Computed values

compound; space group; system; theory; remark; result; measured
Zr4CAs4; I4/mmm; +4.5% biaxial strain in the (001) plane; DFT (PBEsol); -; "lattice constant a 4.848 angstrom; unit cell dimension c 20.35 angstrom; ρ_calc 4.698 g/cc; ⟨dNN⟩ 2.542 angstrom; shortest center-to-vertex distance in the Zr coordination polyhedron 2.424 angstrom; longest center-to-vertex distance in the Zr coordination polyhedron 2.605 angstrom"; -
Sc2PdO3S; P-6m2; -; DFT (PBE); -; D(E) averaged from about 0.2 eV below to about 0.2 eV above EF 0.482 states/eV per atom; -
FePtNi2; Pmm2; -; DFT (PBEsol); -; net magnetization 1.2 μB/atom; -
wurtzite aluminum nitride; P63mc; -2.4% uniaxial strain along [11-20], other dimensions held; DFT (PBE); -; computed minimum direct band gap 4.433 eV; unstrained AlN (wurtzite, P63mc): band gap 6.2 eV (298 K)
ordered Li2Si0.5Ge0.5O3; Cm; -; DFT (PBEsol); -; "shortest center-to-vertex distance in the Si coordination polyhedron 1.609 angstrom; longest center-to-vertex distance in the Si coordination polyhedron 1.700 angstrom"; -
WSSe; R3m; +0.75% biaxial strain in the (0001) plane; SevenNet-l3i5+D3(BJ) (machine-learned potential); -; cell volume per atom 18 Å³/atom; -
TiSi; Cmmm; +2% uniaxial strain along [100]; DFT (PBE); -; "lattice constant a 3.730 angstrom; b-axis lattice constant 4.129 angstrom; unit cell dimension c 3.800 angstrom; ρ_calc 4.310 g/cc; ⟨dNN⟩ 2.663 angstrom; shortest center-to-vertex distance in the Ti coordination polyhedron 2.663 angstrom"; unstrained TiSi (FeB type, Pnma): density 4.34 g/cm³
Rb2SbNbO6; Fm-3m; -; PET-OMAD-S (machine-learned potential); -; B0 167 GPa; -
1T-TaS2; P-3m1; -; DFT (PBEsol); -; "D(E) averaged from about 0.2 eV below to about 0.2 eV above EF 0.462 states/eV per atom; average Fermi velocity 5.651 10⁵ m/s"; -
BiSbSe3; -; 2D form, -2% biaxial strain in its plane; hybrid DFT (HSE06); doubtful: the step to a band edge, which was taken from another method's bands, may not hold here; ionization energy 5.6 eV; -
InGaSe2; P-6m2; -; hybrid DFT (HSE06); -; computed band-gap energy 1.3 eV; -
LuSH; P4/nmm; on the lattice of LaSH; DFT (PBE); -; computed band-gap energy 1.1 eV; -